DFT results

Task: estimate the LDA result for tetragonal Al<sub>4</sub>Cr(100) surface in I4/m (9.7 Å film).
Answer: density of states within about 0.2 eV of the Fermi energy 0.619 states/eV per atom, spin polarisation in the vicinity of the Fermi level -4.37 % and maximum local spin moment 1.548 Bohr magnetons

Q: What does optB88-vdW give for a two-dimensional (2D) nanosheet of monoclinic PdTe<sub>8</sub>TiZr<sub>2</sub> in Pm (2 layers)?
A: The density of states within about 0.2 eV of the Fermi energy is 0.331 states/eV per atom.

Task: estimate the PBEsol result for tetragonal Al<sub>4</sub>Ni<sub>3</sub>Ru(110) surface in P4/mmm (6.2 Å film).
Answer: density of states within about 0.2 eV of the Fermi energy 0.480 states/eV per atom

Task: estimate the LDA result for the (100) surface of BaZnAlSi2 in I-4m2 (8.9 Å film).
Answer: density of states within about 0.2 eV of the Fermi energy 0.335 states/eV per atom

Q: What does PBEsol give for rhombohedral Mo<sub>2</sub>Ti<sub>2</sub>V(0001) surface in R-3m (9.0 Å film)?
A: The density of states within about 0.2 eV of the Fermi energy is 1.197 states/eV per atom.

Q: What does mBEEF give for cubic MoPdTiZr(110) surface in F-43m (4.5 Å film)?
A: The density of states within about 0.2 eV of the Fermi energy is 0.748 states/eV per atom.

Task: estimate the r²SCAN+SOC result for Ba2Mg2ScBi4 in C2/m.
Answer: density of states within about 0.2 eV of the Fermi energy 0.230 states/eV per atom

Q: What does r²SCAN give for orthorhombic CuSn<sub>2</sub>(001) surface in Pnma (5.9 Å film)?
A: The density of states within about 0.2 eV of the Fermi energy is 0.451 states/eV per atom.

Q: What does HSE06 give for tetragonal BiHfZr(100) surface in I4mm (11.2 Å film)?
A: The density of states within about 0.2 eV of the Fermi energy is 0.649 states/eV per atom.

Task: estimate the PBEsol result for cubic VW(001) surface in Fd-3m (12.2 Å film).
Answer: density of states within about 0.2 eV of the Fermi energy 1.008 states/eV per atom, spin polarisation in the vicinity of the Fermi level 25.84 % and maximum local spin moment 1.538 Bohr magnetons

Task: estimate the HSE06 result for the (110) surface of BaSr3Zn2 in C2/m (12.8 Å film).
Answer: density of states within about 0.2 eV of the Fermi energy 0.973 states/eV per atom

Q: What does BLYP+SOC give for hexagonal PtSnU in P-62m?
A: The density of states within about 0.2 eV of the Fermi energy is 1.885 states/eV per atom, the maximum local spin moment is 2.021 Bohr magnetons and the largest absolute orbital contribution to an atom's magnetic moment is 2.316 Bohr magnetons.

Task: estimate the PBEsol result for tetragonal Mo<sub>2</sub>N<sub>3</sub>Ti<sub>2</sub> in I4/mmm.
Answer: density of states within about 0.2 eV of the Fermi energy 0.385 states/eV per atom, isotropic shear modulus μ (Hill approximation) 181.2 GPa, Hill-averaged Young's modulus 454.2 GPa, C<sub>11</sub> 666.5 GPa, C<sub>12</sub> 101.6 GPa and C<sub>13</sub> 138.7 GPa

Q: What does WC give for cubic AuCu(110) surface in Pm-3m (4.3 Å film) (remark: doubtful)?
A: The density of states within about 0.2 eV of the Fermi energy is 0.377 states/eV per atom.

Task: estimate the N12 result for monoclinic CuPdSr<sub>3</sub> in P2<sub>1</sub>/m.
Answer: density of states within about 0.2 eV of the Fermi energy 0.536 states/eV per atom

Task: estimate the HISS result for a (010) film of YPt2In (about 9 Å thick (on the ordered crystal's own axes), with Cd for the outermost In).
Answer: density of states within about 0.2 eV of the Fermi energy 0.411 states/eV per atom